First-principles data

DFT-r2SCAN run on brannerite-type ZnV2O6 in C2/m finished: crystal density = 4.36 g/cm^3, decomposition energy (negative if stable) = 4 meV atom⁻¹, crystal binding energy relative to isolated atoms = 5.43 eV/atom [observed: ZnV2O6 (C2): density = 4.38 g/cm³ (single crystal, X-ray density)]
r2SCANh run on BaSn3O4 (barium tin oxide) in P-62c finished: optical dielectric constant = 5.25, wavenumber of the lowest optical phonon at the Γ point = 62 cm⁻¹, wavenumber of the highest vibrational mode at the Brillouin zone center with TO–LO splitting = 647 cm⁻¹
r2SCAN+DMFT at 600 K with a fixed double counting, paramagnetic, with an assumed rate for phonons run on Heusler Co2MnGa in Fm-3m, double counting: fixed, bands: r2scan, kelvin: 600 finished: DMFT-calculated specific electrical resistance at 600 K = 181.9 μΩ cm, paramagnetic DMFT Seebeck coefficient at 600 K = 4 μV/K
r2SCAN+rVV10 run on In7GaP8 (indium gallium phosphide) in F-43m finished: lattice thermal conductivity along the a axis at 300 K from the Boltzmann transport equation with r2SCAN = 42.55 W m⁻¹ K⁻¹, BTE-calculated b-direction phonon thermal conductivity κ_ph at 300 K in r2SCAN = 42.55 W m⁻¹ K⁻¹, lattice thermal conductivity along the c axis at 300 K (BTE, r2SCAN) = 42.55 W m⁻¹ K⁻¹, thermal-conductivity-weighted median phonon mean free path at 300 K from r2SCAN BTE calculations = 481.2 nm, mean κ_lat at 300 K with no phonon–isotope scattering (r2SCAN phonon BTE) = 43.08 W m⁻¹ K⁻¹, Γ_4ph/Γ_total of heat-carrying phonons at 300 K (r2SCAN, BTE) = 25.1 %